α-CsF2H (I4/mcm) was studied in HSE06 hybrid DFT, where its computed band-gap energy equals 8.62 eV.

C28H22N2Nd2O18 (P-1) was studied in r2SCAN+rVV10, where its shortest H–O bond length equals 0.97 angstrom, its shortest H–C bond length equals 1.08 angstrom, its shortest C–O bond length equals 1.24 angstrom, its shortest C–C distance equals 1.36 angstrom, its shortest N–C bond length equals 1.36 angstrom and its shortest Nd–O bond length equals 2.43 angstrom.